{"compound": "orthorhombic ZnYCsTe3", "space_group": "Cmcm", "method": "r²SCAN+rVV10", "mass per unit volume [g cm⁻³]": 5.21, "ΔE vs. competing phases [meV/atom]": -20, "E_coh [eV/atom]": 3.70, "experimental value": "density 5.229 g/cm³ (orthorhombic, 153 K, calculated from X-ray cell)"}
{"compound": "rhombohedral Co4TiP", "space_group": "R3m", "method": "PBE", "mass per unit volume [g cm⁻³]": 7.59, "ΔE vs. competing phases [meV/atom]": 164, "E_coh [eV/atom]": 5.22, "electronic density of states at the Fermi level N(EF) [per eV per atom]": 1.33}
{"compound": "MgAlCrO4", "space_group": "Imma", "method": "r2SCAN", "mass per unit volume [g cm⁻³]": 4.01, "ΔE vs. competing phases [meV/atom]": 3, "E_coh [eV/atom]": 5.82}
{"compound": "triclinic FeMnBi2O6", "space_group": "P1", "method": "r²SCAN+U", "mass per unit volume [g cm⁻³]": 8.24, "ΔE vs. competing phases [meV/atom]": 29}
{"compound": "KFe2AsO5", "space_group": "R3", "method": "r2SCAN", "mass per unit volume [g cm⁻³]": 3.96, "ΔE vs. competing phases [meV/atom]": 82, "E_coh [eV/atom]": 4.63}
{"compound": "cubic Gd2CaSe4", "space_group": "Fd-3m", "method": "r2SCAN", "mass per unit volume [g cm⁻³]": 5.07, "E_coh [eV/atom]": 5.03}
{"compound": "tetragonal SnAl2MgAs4", "space_group": "I-4", "method": "r²SCAN+rVV10", "mass per unit volume [g cm⁻³]": 4.15, "ΔE vs. competing phases [meV/atom]": 11, "E_coh [eV/atom]": 3.62}
{"compound": "tetragonal NiCoP", "space_group": "P4/nmm", "method": "r2SCAN", "mass per unit volume [g cm⁻³]": 7.72, "ΔE vs. competing phases [meV/atom]": 82, "E_coh [eV/atom]": 4.68, "electronic density of states at the Fermi level N(EF) [per eV per atom]": 0.14}
{"compound": "hexagonal NiVB", "space_group": "P-62m", "method": "r2SCAN", "mass per unit volume [g cm⁻³]": 7.06, "E_coh [eV/atom]": 5.69, "electronic density of states at the Fermi level N(EF) [per eV per atom]": 0.45}
{"compound": "tetragonal MnRb2Cl5", "space_group": "P4/nmm", "method": "r²SCAN+U+rVV10", "mass per unit volume [g cm⁻³]": 2.86, "ΔE vs. competing phases [meV/atom]": 25}
{"compound": "orthorhombic CdCuCsS2", "space_group": "Cmme", "method": "r²SCAN+rVV10", "mass per unit volume [g cm⁻³]": 4.71, "E_coh [eV/atom]": 3.36}
{"compound": "PSBr3", "space_group": "Pnma", "method": "r²SCAN+D4", "mass per unit volume [g cm⁻³]": 2.98, "ΔE vs. competing phases [meV/atom]": -34, "experimental value": "PSBr3 (cubic, Pa-3): density 2.85 g/cm³ (290 K, printed as specific gravity)"}
{"compound": "double perovskite UCaSr2O6", "method": "r2SCAN", "mass per unit volume [g cm⁻³]": 5.98, "ΔE vs. competing phases [meV/atom]": -18, "E_coh [eV/atom]": 6.21}
{"compound": "orthorhombic Nb2Fe2O7", "space_group": "Imm2", "method": "r²SCAN+U", "mass per unit volume [g cm⁻³]": 4.72}
{"compound": "NaThPo2", "space_group": "Fm-3m", "method": "r²SCAN+rVV10", "mass per unit volume [g cm⁻³]": 9.09, "ΔE vs. competing phases [meV/atom]": 257, "E_coh [eV/atom]": 3.88, "electronic density of states at the Fermi level N(EF) [per eV per atom]": 0.91}
{"compound": "hexagonal HgCsP", "space_group": "P63/mmc", "method": "r²SCAN+rVV10", "mass per unit volume [g cm⁻³]": 6.34, "ΔE vs. competing phases [meV/atom]": 72, "E_coh [eV/atom]": 2.08, "electronic density of states at the Fermi level N(EF) [per eV per atom]": 0.02}
{"compound": "V3Ni5Pt4", "space_group": "I-4m2", "method": "r2SCAN", "mass per unit volume [g cm⁻³]": 13.39, "ΔE vs. competing phases [meV/atom]": -20, "E_coh [eV/atom]": 5.40, "electronic density of states at the Fermi level N(EF) [per eV per atom]": 0.72}
{"compound": "monoclinic Ni2Mg3Cu2O8", "space_group": "C2/m", "method": "r2SCAN", "mass per unit volume [g cm⁻³]": 5.06, "ΔE vs. competing phases [meV/atom]": 64, "E_coh [eV/atom]": 4.70}
{"compound": "Na3Ni5O10Br2", "space_group": "P1", "method": "r²SCAN+rVV10", "mass per unit volume [g cm⁻³]": 3.97, "ΔE vs. competing phases [meV/atom]": 35, "E_coh [eV/atom]": 4.18}
{"compound": "monoclinic MnCoF8", "space_group": "C2/m", "method": "r²SCAN+U", "mass per unit volume [g cm⁻³]": 3.80}
{"compound": "trigonal Ni5Ba5O14", "space_group": "P-3m1", "method": "r²SCAN+U", "mass per unit volume [g cm⁻³]": 6.08, "ΔE vs. competing phases [meV/atom]": 86}
{"compound": "Mn3C", "space_group": "Pnma", "method": "r2SCAN", "mass per unit volume [g cm⁻³]": 6.84, "ΔE vs. competing phases [meV/atom]": 98, "E_coh [eV/atom]": 4.30, "electronic density of states at the Fermi level N(EF) [per eV per atom]": 0.54, "experimental value": "density 7.53 g/cm³ (X-ray)"}
{"compound": "Pt8Si3", "space_group": "Cmmm", "method": "r2SCAN", "mass per unit volume [g cm⁻³]": 16.12, "ΔE vs. competing phases [meV/atom]": -24, "E_coh [eV/atom]": 6.06, "electronic density of states at the Fermi level N(EF) [per eV per atom]": 0.31}
{"compound": "cubic IrTiP", "space_group": "F-43m", "method": "PBE", "mass per unit volume [g cm⁻³]": 9.23, "ΔE vs. competing phases [meV/atom]": 130, "E_coh [eV/atom]": 6.29}
{"compound": "monoclinic Cs2O", "space_group": "P21/c", "method": "r2SCAN", "mass per unit volume [g cm⁻³]": 5.05, "E_coh [eV/atom]": 2.45, "experimental value": "Cs2O (R-3m): cohesive energy 2.58 eV per atom (heats of formation); Cs2O (anti-CdCl2 type, R-3m): density 4.6 g/cm³ (powder, directly observed, not X-ray density)"}
{"compound": "tetragonal Fe2CaAs2", "space_group": "I4/mmm", "method": "r²SCAN+rVV10", "mass per unit volume [g cm⁻³]": 5.49, "E_coh [eV/atom]": 4.22, "electronic density of states at the Fermi level N(EF) [per eV per atom]": 0.12}
{"compound": "monoclinic CoLa3Sb4Te2", "space_group": "P21/m", "method": "r2SCAN", "mass per unit volume [g cm⁻³]": 7.00, "ΔE vs. competing phases [meV/atom]": 35, "E_coh [eV/atom]": 4.31, "electronic density of states at the Fermi level N(EF) [per eV per atom]": 0.25}
{"compound": "orthorhombic BeHCl", "space_group": "Cmc21", "method": "r²SCAN+rVV10", "mass per unit volume [g cm⁻³]": 1.77, "ΔE vs. competing phases [meV/atom]": 0, "E_coh [eV/atom]": 3.40}
{"compound": "monoclinic ordered CdAs0.5P1.5", "space_group": "Pc", "method": "r²SCAN+rVV10", "mass per unit volume [g cm⁻³]": 4.53, "ΔE vs. competing phases [meV/atom]": 19, "E_coh [eV/atom]": 2.87}
{"compound": "orthorhombic Pd4NaP2", "space_group": "Cmmm", "method": "r²SCAN+rVV10", "mass per unit volume [g cm⁻³]": 7.81, "ΔE vs. competing phases [meV/atom]": -1, "E_coh [eV/atom]": 4.26, "electronic density of states at the Fermi level N(EF) [per eV per atom]": 0.34}
{"compound": "cubic IrLi2Sb", "space_group": "F-43m", "method": "r2SCAN", "mass per unit volume [g cm⁻³]": 9.06, "ΔE vs. competing phases [meV/atom]": 72, "E_coh [eV/atom]": 3.69, "electronic density of states at the Fermi level N(EF) [per eV per atom]": 0.43}
{"compound": "monoclinic K3HS2O8", "space_group": "C2/c", "method": "r2SCAN", "mass per unit volume [g cm⁻³]": 2.62, "ΔE vs. competing phases [meV/atom]": 0, "E_coh [eV/atom]": 4.25, "experimental value": "density 2.59 g/cm³ (monoclinic)"}